Computed values

Q: What does r²SCAN+U give for orthorhombic NiO2 (nickel dioxide) (space group Pnnm, #58)?
A: The ΔH_f is -0.79 eV per atom.

Task: estimate the r2SCAN result for monoclinic ZnCo2O4 (zinc cobaltite) (space group P2/m, #10).
Answer: ΔH_f -1.32 eV per atom

Q: What does r2SCAN give for orthorhombic Au2Ba4Sn21 (space group Fmm2, #42)?
A: The ΔH_f is -0.31 eV per atom.

Q: What does r2SCAN give for TaSi2N4 (space group R3m)?
A: The ΔH_f is -1.19 eV per atom.

Q: What does optB86b-vdW give for Ta2Se (space group P4/nmm)?
A: The ΔH_f is -0.46 eV per atom.

Q: What does r2SCAN give for orthorhombic CdLuTl5Zr (space group Pmmm, #47)?
A: The ΔH_f is -0.10 eV per atom.

Task: estimate the r2SCAN result for rhombohedral CdO2Sr (space group R-3m, #166).
Answer: ΔH_f -2.10 eV per atom

Q: What does r2SCAN give for hexagonal Os2ReRu (space group P-6m2, #187)?
A: The ΔH_f is -0.05 eV per atom.